[r²SCAN] NiAg3Al6 [Pnnm]: principal EFG component Vzz at the Ni site = 2.06 ×10²¹ V/m², EFG asymmetry parameter η at the Ni site = 0.46, absolute value of the nuclear quadrupole coupling constant of nickel = 8.08 MHz, highest NQR transition frequency for Ni = 4.18 MHz
[r²SCAN] ScTi2Mo [P4/mmm]: principal EFG component Vzz at the Sc site = -1.80 ×10²¹ V/m², EFG asymmetry parameter η at the Sc site = 0.00, absolute value of the nuclear quadrupole coupling constant of scandium = 9.55 MHz, highest NQR transition frequency for Sc = 2.05 MHz, principal EFG component Vzz at the Ti site = 1.60 ×10²¹ V/m², EFG asymmetry parameter η at the Ti site = 0.00
[r²SCAN+rVV10] C3H4N6O [P2_1/c]: principal EFG component Vzz at the O site = -23.3 ×10²¹ V/m², EFG asymmetry parameter η at the O site = 0.36, absolute value of the nuclear quadrupole coupling constant of oxygen = 14.4 MHz, highest NQR transition frequency for O = 4.23 MHz
[r²SCAN+U] KMnAmWO6 [P2_1]: principal EFG component Vzz at the K site = 1.62 ×10²¹ V/m², EFG asymmetry parameter η at the K site = 0.28, absolute value of the nuclear quadrupole coupling constant of potassium = 2.37 MHz, highest NQR transition frequency for K = 1.20 MHz, principal EFG component Vzz at the Mn site = -0.63 ×10²¹ V/m², EFG asymmetry parameter η at the Mn site = 0.66
[r²SCAN] Mg2Mn3ScS8 [C2/m]: principal EFG component Vzz at the Mg site = 0.42 ×10²¹ V/m², EFG asymmetry parameter η at the Mg site = 0.51, absolute value of the nuclear quadrupole coupling constant of magnesium = 2.02 MHz, highest NQR transition frequency for Mg = 0.580 MHz, principal EFG component Vzz at the Sc site = -1.34 ×10²¹ V/m², EFG asymmetry parameter η at the Sc site = 0.12
[r²SCAN] Rh2TiGe [I4/mmm]: principal EFG component Vzz at the Ge site = 1.88 ×10²¹ V/m², EFG asymmetry parameter η at the Ge site = 0.00, absolute value of the nuclear quadrupole coupling constant of germanium = 8.91 MHz, highest NQR transition frequency for Ge = 1.49 MHz
[r²SCAN+rVV10] C24H26Co [P-1]: principal EFG component Vzz at the Co site = 12.4 ×10²¹ V/m², EFG asymmetry parameter η at the Co site = 0.38, absolute value of the nuclear quadrupole coupling constant of cobalt = 126 MHz, highest NQR transition frequency for Co = 26.5 MHz
[r²SCAN] Sc2Rh5Si [Pbam]: principal EFG component Vzz at the Sc site = -0.40 ×10²¹ V/m², EFG asymmetry parameter η at the Sc site = 0.41, absolute value of the nuclear quadrupole coupling constant of scandium = 2.12 MHz, highest NQR transition frequency for Sc = 0.446 MHz, principal EFG component Vzz at the Si site = 2.30 ×10²¹ V/m², EFG asymmetry parameter η at the Si site = 0.81
[r²SCAN+U+rVV10] Rb2TlVI6 [R-3]: principal EFG component Vzz at the Rb site = 1.94 ×10²¹ V/m², EFG asymmetry parameter η at the Rb site = 0.00, absolute value of the nuclear quadrupole coupling constant of rubidium = 6.25 MHz, highest NQR transition frequency for Rb = 3.12 MHz, principal EFG component Vzz at the Tl site = 4.95 ×10²¹ V/m², EFG asymmetry parameter η at the Tl site = 0.00
[r²SCAN+rVV10] Tl2PbCu2Br6 [C2/m]: principal EFG component Vzz at the Tl site = -4.93 ×10²¹ V/m², EFG asymmetry parameter η at the Tl site = 0.04, principal EFG component Vzz at the Pb site = -7.44 ×10²¹ V/m², EFG asymmetry parameter η at the Pb site = 0.47, principal EFG component Vzz at the Cu site = 9.84 ×10²¹ V/m², EFG asymmetry parameter η at the Cu site = 0.05
[r²SCAN] NiRh3 [Pmmm]: principal EFG component Vzz at the Ni site = -1.48 ×10²¹ V/m², EFG asymmetry parameter η at the Ni site = 0.58, absolute value of the nuclear quadrupole coupling constant of nickel = 5.80 MHz, highest NQR transition frequency for Ni = 3.05 MHz
[r²SCAN] ZrAl2Si [Cmcm]: principal EFG component Vzz at the Zr site = -4.66 ×10²¹ V/m², EFG asymmetry parameter η at the Zr site = 0.81, absolute value of the nuclear quadrupole coupling constant of zirconium = 19.8 MHz, highest NQR transition frequency for Zr = 5.41 MHz, principal EFG component Vzz at the Al site = 0.23 ×10²¹ V/m², EFG asymmetry parameter η at the Al site = 0.72
[r²SCAN+rVV10] SrHgGeSe4 [Ama2]: principal EFG component Vzz at the Sr site = -2.93 ×10²¹ V/m², EFG asymmetry parameter η at the Sr site = 0.86, absolute value of the nuclear quadrupole coupling constant of strontium = 21.6 MHz, highest NQR transition frequency for Sr = 3.38 MHz, principal EFG component Vzz at the Ge site = -2.81 ×10²¹ V/m², EFG asymmetry parameter η at the Ge site = 0.81
[r²SCAN] Ca2LaNi2 [C2/c]: principal EFG component Vzz at the Ca site = -3.17 ×10²¹ V/m², EFG asymmetry parameter η at the Ca site = 0.78, absolute value of the nuclear quadrupole coupling constant of calcium = 3.12 MHz, highest NQR transition frequency for Ca = 0.625 MHz, principal EFG component Vzz at the La site = -9.16 ×10²¹ V/m², EFG asymmetry parameter η at the La site = 0.08
[r²SCAN] Nb2PtZn3 [P6_3/mmc]: principal EFG component Vzz at the Nb site = 4.46 ×10²¹ V/m², EFG asymmetry parameter η at the Nb site = 0.00, absolute value of the nuclear quadrupole coupling constant of niobium = 34.5 MHz, highest NQR transition frequency for Nb = 5.75 MHz, principal EFG component Vzz at the Zn site = 3.03 ×10²¹ V/m², EFG asymmetry parameter η at the Zn site = 0.66
[r²SCAN] BaLa2FeN4 [Cmcm]: principal EFG component Vzz at the Ba site = 13.4 ×10²¹ V/m², EFG asymmetry parameter η at the Ba site = 0.00, absolute value of the nuclear quadrupole coupling constant of barium = 76.4 MHz, highest NQR transition frequency for Ba = 38.2 MHz, principal EFG component Vzz at the La site = 5.55 ×10²¹ V/m², EFG asymmetry parameter η at the La site = 0.10